Simulation summary

According to r2SCAN, a neutral O vacancy (next to 4 Li and 2 Np) in Li4NpO5 (I4/m) (30-atom cell, from the pure elements) (remark: doubtful: it includes the strain energy of another functional's geometry) has a formation energy E_f of 5.30 eV.
At the SevenNet-l3i5 (machine-learned potential) level, a neutral Si vacancy (next to 1 Ge, 5 Mo and 3 Ti) in Mo₅Ti₅Ge₃Si₃ (Cm) (32-site supercell, all Δμ = 0 relative to the elemental phases) shows a formation energy E_f of 2.35 eV.
According to PET-OMat-S (machine-learned potential), a neutral Hg antisite on the Te site (next to 2 Cd and 2 Hg) in HgCd₄S₃Te₂ (Cm) (30-site supercell, all Δμ = 0 relative to the elemental phases) has a formation energy E_f of 1.60 eV.
According to HSE06, a neutral Cu antisite on the Ge site (4-fold site) in CuPt₄Ca₂Ge₃ (P-4m2) (30-site supercell, all Δμ = 0 relative to the elemental phases) (remark: doubtful: it includes the strain energy of another functional's geometry) has a formation energy E_f of 0.92 eV.
According to HSE06, neutral interstitial Cd in Cd₈SSeTe₆ (R3m) (48-site supercell, all Δμ = 0 relative to the elemental phases) (remark: doubtful: it includes the strain energy of another functional's geometry) has a formation energy E_f of 1.95 eV.
At the HSE06 level, a neutral Sn antisite on the In site (6-fold site) in SnGeIn₄Se₈ (R3m) (28-site supercell, all Δμ = 0 relative to the elemental phases) (remark: doubtful: it includes the strain energy of another functional's geometry) shows a formation energy E_f of 0.77 eV.
At the r2SCAN level, a neutral Hf antisite on the Ir site in IrFeTiHf (F-43m) (32-site supercell, all Δμ = 0 relative to the elemental phases) (remark: doubtful) shows a formation energy E_f of 3.89 eV.
At the r2SCAN level, neutral interstitial F in Sc₄C₂F (R-3m) (28-site supercell, all Δμ = 0 relative to the elemental phases) (remark: doubtful: the cells may differ in a second way, such as a distortion that only some of them made, so their differences needn't come from the stated change) shows a formation energy E_f of -6.70 eV.
According to PBEsol, a neutral O vacancy (site 1 of 3) in InAgSe₂O₈ (C2/m) (36-site supercell, all Δμ = 0 relative to the elemental phases) has a formation energy E_f of 0.98 eV.
According to PBEsol, a neutral Al vacancy (site 2 of 3) in Al₃MoW₂N₆ (P3m1) (48-site supercell, all Δμ = 0 relative to the elemental phases) (remark: doubtful) has a formation energy E_f of 6.55 eV.
According to HSE06, a neutral Si vacancy (next to 4 Si, 2 Ti and 2 V) in VTi₂ZrSi₈ (Amm2) (36-site supercell, all Δμ = 0 relative to the elemental phases) (remark: doubtful: it includes the strain energy of another functional's geometry) has a formation energy E_f of 0.69 eV.
At the PBEsol level, a neutral Mo vacancy (next to 2 Co, 10 Mo and 2 Ti) in CoMo₆Ti (C2/m) (24-site supercell, all Δμ = 0 relative to the elemental phases) shows a formation energy E_f of 2.80 eV.
At the HSE06 level, neutral interstitial Ba in GaAgMgBa (R3m) (32-site supercell, all Δμ = 0 relative to the elemental phases) (remark: doubtful: it includes the strain energy of another functional's geometry) shows a formation energy E_f of 1.96 eV.
At the PBEsol level, neutral interstitial In in Ga₂In₂PAs₃ (Fmm2) (32-site supercell, all Δμ = 0 relative to the elemental phases) shows a formation energy E_f of 3.09 eV.
According to PET-OMat-S+D3(BJ) (machine-learned potential), a neutral Rh interstitial in CdRhF6 (R-3) (32-atom cell, from the pure elements) has a formation energy E_f of 0.31 eV.
At the r2SCAN level, a neutral Pt vacancy (site 1 of 3) in SnAl₃Pt₄La₂ (P-4m2) (30-site supercell, all Δμ = 0 relative to the elemental phases) shows a formation energy E_f of 2.17 eV.
At the HSE06 level, a neutral Si vacancy (5-fold site) in CuIr₄La₂Si₃ (P-4m2) (30-site supercell, all Δμ = 0 relative to the elemental phases) (remark: doubtful: it includes the strain energy of another functional's geometry) shows a formation energy E_f of 3.99 eV.
At the SevenNet-l3i5 (machine-learned potential) level, a neutral O vacancy (next to 1 Mg and 5 Zn) in Zn₃MgO₄ (Cmmm) (32-site supercell, all Δμ = 0 relative to the elemental phases) shows a formation energy E_f of 4.32 eV.
According to r2SCAN, a neutral C vacancy (next to 6 Nb) in Nb₃TaHf₂C₆ (P-3m1) (48-site supercell, all Δμ = 0 relative to the elemental phases) (remark: doubtful) has a formation energy E_f of 0.33 eV.
According to r2SCAN, a neutral Mg vacancy (site 3 of 3) in RuMg₃ (I4/mmm) (32-site supercell, μ_Ru at the Ru-rich limit) has a formation energy E_f of 1.24 eV.
At the PBEsol level, a neutral Ga antisite on the Ni site in GaNi₂Ti (P4/mmm) (32-site supercell, all Δμ = 0 relative to the elemental phases) shows a formation energy E_f of 0.77 eV.
At the PET-MAD-S 1.6 (machine-learned potential) level, a neutral N vacancy (next to 4 Ga) in Ga3BN2P2 (P3m1) (32-atom cell, from the pure elements) shows a formation energy E_f of 2.70 eV.
At the HSE06 level, a neutral Al vacancy (next to 11 Al and 1 In) in Al₈In (I4/mmm) (27-site supercell, μ_Al at the Al-rich limit) (remark: doubtful: it includes the strain energy of another functional's geometry) shows a formation energy E_f of 0.33 eV.
At the r2SCAN level, a neutral Se antisite on the Ru site in RuSeTe (P2₁3) (24-site supercell, all Δμ = 0 relative to the elemental phases) shows a formation energy E_f of 3.89 eV.
At the r2SCAN+D3(BJ) level, neutral H in an interstitial position in HgCd₂S₃ (P6₃mc) (36-site supercell, all Δμ = 0 relative to the elemental phases) shows a formation energy E_f of 1.39 eV.
According to SCAN+rVV10, a neutral Si antisite on the Al site in half-Heusler AlLiSi (48-site supercell, all Δμ = 0 relative to the elemental phases) (remark: doubtful: the cell isn't fully relaxed) has a formation energy E_f of 1.37 eV.
According to r2SCAN, a neutral Ga antisite on the Cu site (site 1 of 2) in Ga₆Cu₆Zr (C2/m) (26-site supercell, all Δμ = 0 relative to the elemental phases) has a formation energy E_f of 0.64 eV.
At the r2SCAN+SOC level, a neutral La vacancy in Al₃RhLa₃Ge₂ (P31m) (27-site supercell, all Δμ = 0 relative to the elemental phases) shows a formation energy E_f of 3.41 eV.
According to r2SCAN+SOC, neutral H in an interstitial position in PdRh₃Sr₂Ge₄ (P-4m2) (30-site supercell, all Δμ = 0 relative to the elemental phases) (remark: doubtful: it includes the strain energy of another functional's geometry) has a formation energy E_f of 0.22 eV.
At the r2SCAN-L level, a neutral Se vacancy in C₃Se₂Cl₄ (P2₁/m) (36-site supercell, all Δμ = 0 relative to the elemental phases) (remark: doubtful: it includes the strain energy of another functional's geometry) shows a formation energy E_f of 1.78 eV.
At the PBEsol level, a neutral Zn vacancy (site 6 of 7) in Zn₇HgS₆Se₂ (P3m1) (48-site supercell, all Δμ = 0 relative to the elemental phases) shows a formation energy E_f of 3.37 eV.
According to LDA, a neutral Ni vacancy (site 3 of 3) in Al₆Cu₂Ni₃Co (Amm2) (24-site supercell, all Δμ = 0 relative to the elemental phases) (remark: doubtful: it includes the strain energy of another functional's geometry) has a formation energy E_f of 1.37 eV.